Calculated properties

r2SCAN meta-GGA gives YbPb3 (111) [Pm-3m] (film thickness 11.1 Å) a ⟨dNN⟩ of 3.323 Å, a slab thickness between the outermost nuclei of 8.493 Å and a smallest interatomic separation of 3.262 Å. r2SCAN meta-GGA gives BaZnGe3 (100) [I4mm] (film thickness 4.7 Å) a ⟨dNN⟩ of 2.754 Å, a slab thickness between the outermost nuclei of 2.611 Å and a smallest interatomic separation of 2.558 Å. r2SCAN meta-GGA predicts that Co2Pt4CuAl (010) [Cm] (film thickness 5.4 Å) has a ⟨dNN⟩ of 2.490 Å, a slab thickness between the outermost nuclei of 4.215 Å and a smallest interatomic separation of 2.371 Å. r2SCAN meta-GGA gives Fe5O8 (100) [C2/m] (film thickness 9.5 Å) a ⟨dNN⟩ of 1.869 Å, a slab thickness between the outermost nuclei of 7.970 Å and a smallest interatomic separation of 1.790 Å. r2SCAN meta-GGA predicts that the (010) surface of Au3Sb2 [Pbam] (4.2 Å film) has a ⟨dNN⟩ of 2.609 Å, a slab thickness between the outermost nuclei of 2.554 Å and a smallest interatomic separation of 2.598 Å. r2SCAN meta-GGA predicts that Cu2ZnAl2 (100) [Pmmn] (film thickness 6.1 Å) has a ⟨dNN⟩ of 2.451 Å, a slab thickness between the outermost nuclei of 4.418 Å and a smallest interatomic separation of 2.416 Å. r2SCAN meta-GGA predicts that the (100) surface of AgBiSTe [P4/nmm] (4.7 Å film) has a ⟨dNN⟩ of 2.633 Å, a slab thickness between the outermost nuclei of 3.009 Å and a smallest interatomic separation of 2.511 Å. HSE06 hybrid DFT gives Ca2GeS4 (001) [Fddd] (film thickness 3.8 Å) a ⟨dNN⟩ of 2.389 Å, a slab thickness between the outermost nuclei of 2.116 Å and a smallest interatomic separation of 2.237 Å.